DFT results

Compound, System, Method, Remark, Result
"CH2C/MoSi2(10-11) (hexagonal phase, Si termination)", -, rev-vdW-DF2, -, nearest surface Si distance from adsorbate C 1.91 Å; nearest surface Mo distance from adsorbate C 2.24 Å; d_C–C of the adsorbed species 1.41 Å; C–H bond length in the adsorbate 1.09 Å
SiICH2CHCH2 adsorbed on Ni/Si-terminated NiSi(010) (axes b < a < c), -, rev-vdW-DF2, -, nearest surface Si distance from adsorbate C 1.95 Å; nearest surface Ni distance from adsorbate Si 2.29 Å; shortest bond from adsorbate Si to surface Si 2.38 Å; nearest surface Si distance from adsorbate I 2.88 Å; length of the longest C-C bond within the adsorbed species 1.55 Å; C–Si bond length in the adsorbate 1.93 Å
CH2 adsorbate on a Si/Ti-terminated (131) slab of C54-type TiSi2 (bulk axes a < b < c), -, rev-vdW-DF2, -, nearest surface Si distance from adsorbate C 1.88 Å; nearest surface Ti distance from adsorbate C 2.23 Å; nearest surface Ti distance from adsorbate H 2.10 Å; largest C-H bond length inside the adsorbate 1.12 Å
CH2 adsorbate on Si-terminated CoSi2(111) bearing 5.4 Cl atoms nm⁻², slab cell with a surface area of 1.12 nm², rev-vdW-DF2, the surface itself rearranges; the layer rearranges into a lower form than its reference, nearest surface Si distance from adsorbate C 1.81 Å; nearest surface Co distance from adsorbate C 2.11 Å; largest C-H bond length inside the adsorbate 1.10 Å